First-principles data

| compound | space group | system | method | remark | energy of substitution [eV] |
|---|---|---|---|---|---|
| Ba4CaInAl5 | P-6m2 | Si substituting for Al (4-fold site), 1 in 20 | r2SCAN | - | -0.2 |
| InAlTe<sub>3</sub> | R3m | gallium atom occupying an aluminum lattice site (GaAl), site fraction 1/7 | HSE06 | doubtful: it includes the strain energy of another functional's geometry | -0.6 |
| CsCl-type RuSi | - | vanadium atom occupying a ruthenium lattice site, site fraction 1/16 | HSE06 | doubtful: it includes the strain energy of another functional's geometry | 1.7 |
| δ-Pd<sub>2</sub>Al<sub>3</sub> | P-3m1 | niobium atom occupying a palladium lattice site (NbPd), site fraction 1/18 | r2SCAN | - | 3.7 |
| La<sub>4</sub>RuSn | C2/c | strontium atom occupying a lanthanum lattice site (SrLa) (next to 8 La, 2 Ru and 2 Sn), site fraction 1/16 | PBEsol | doubtful: the cells may differ in a second way, such as a distortion that only some of them made, so their differences needn't come from the stated change | 0.4 |
| 2H-YCuO2 | P63/mmc | Li substituting for Cu, 1 in 8 | r2SCAN | - | -2.0 |
| AgMnSe<sub>2</sub> | R3m | gallium atom occupying a manganese lattice site (GaMn), site fraction 1/7 | HSE06 | not the ground state; doubtful: it includes the strain energy of another functional's geometry | 0.8 |
| VNi14Ga | P4/mmm | Ag substituting for Ni (site 1 of 5), 1 in 28 | SevenNet-l3i5 (machine-learned potential) | - | 1.1 |
| NbSe<sub>2</sub> | P-6m2 | iridium atom occupying a niobium lattice site (IrNb) (site 1 of 3), site fraction 1/12 | rVV10 | - | 1.5 |
| L12 Fe3Pt | Pm-3m | Au substituting for Pt, 1 in 8 | BEEF-vdW | doubtful: it includes the strain energy of another functional's geometry | 0.9 |
| ilmenite-type ZnSiO<sub>3</sub> | - | tungsten atom occupying a silicon lattice site (WSi), site fraction 1/8 | BLYP | doubtful: it includes the strain energy of another functional's geometry | 3.9 |
| La<sub>6</sub>BiSe<sub>5</sub> | C2/m | tellurium atom occupying a selenium lattice site (TeSe) (site 1 of 3), site fraction 1/15 | r2SCAN | - | 1.0 |
| HfTiP | P31m | scandium atom occupying a hafnium lattice site (ScHf), site fraction 1/9 | r²SCAN+rVV10 | doubtful: it includes the strain energy of another functional's geometry | -0.2 |
| La<sub>2</sub>Cu<sub>2</sub>Ga | C2/m | zinc atom occupying a copper lattice site (ZnCu), site fraction 1/14 | r2SCAN | - | -0.2 |
| Li<sub>3</sub>SbS<sub>4</sub> | I-42m | tin atom occupying an antimony lattice site (SnSb), site fraction 1/8 | r2SCAN | - | 0.8 |
| MgPd<sub>2</sub>Cu | I4/mmm | gold atom occupying a palladium lattice site (AuPd) (site 1 of 2), site fraction 1/16 | PET-MAD-S 1.6 (machine-learned potential) | - | 0.2 |
| cubic perovskite SrSiO<sub>3</sub> | - | sodium atom occupying a strontium lattice site (NaSr), site fraction 1/8 | vdW-DF-cx | - | 4.2 |
| Ca2SnO4 | Pbam | V substituting for Ca, 1 in 8 | r2SCAN | - | 2.9 |
| BaPtSi<sub>3</sub> | I4mm | palladium atom occupying a platinum lattice site (PdPt), site fraction 1/5 | PBEsol | - | 0.6 |
| Hg<sub>3</sub>Zn<sub>4</sub>Te<sub>7</sub> | Cm | aluminum atom occupying a zinc lattice site (AlZn) (site 1 of 4), site fraction 1/12 | r2SCAN | doubtful | 0.9 |
| SrFe<sub>2</sub>P<sub>4</sub> | I4/mmm | sulfur atom occupying a phosphorus lattice site (SP), site fraction 1/16 | SevenNet-l3i5 (machine-learned potential) | - | 0.3 |
| Pb3SnSe4 | Pmn21 | Ge substituting for Pb (site 1 of 2), 1 in 12 | HSE06 | - | 1.0 |
| Mg<sub>2</sub>AuZn<sub>3</sub> | R-3m | copper atom occupying a magnesium lattice site (CuMg), site fraction 1/8 | optPBE-vdW | doubtful: it includes the strain energy of another functional's geometry | 0.6 |
| ordered HgSn<sub>0.5</sub>Si<sub>0.5</sub>P<sub>2</sub> | I-4 | tellurium atom occupying a phosphorus lattice site (TeP), site fraction 1/16 | HSE06 | doubtful | 1.1 |